Simulation summary

r2SCAN+rVV10 predicts that Pd3S8 (space group R-3, No. 148) has an elongation of the equilibrium morphology of 1, an equilibrium crystal shape (ECS) flatness of 1.02, a weighted surface energy of the Wulff shape of 0.50 J/m2 and an E_f of a 5 nm nanoparticle of -0.167 eV/atom. DFT (PBEsol) predicts that a (100)-oriented surface of NaSr3O3F (space group I-43m, No. 217) has an E_surf of 0.47 J/m2. DFT (r2SCAN) predicts that the (0001) surface of Ni6IrZn3Ga2 (space group P-3m1) has an E_surf of 1.02 J/m2. DFT (r2SCAN) gives the (0001) surface of MnCo4Pt3 (space group R-3m) an electron work function of 4.94 eV.